r²SCAN+rVV10 run on MgSe (100) (Fm-3m)/KLaS2 (10-14) (R-3m) junction finished: work of separation per unit area = 0.46 J/m^2, shortest distance across the interface = 2.59 Å, dipole-induced potential shift at the interface = 0.97 eV
r²SCAN run on YPb3 on SiGe(110) finished: interfacial energy = 0.24 J/m^2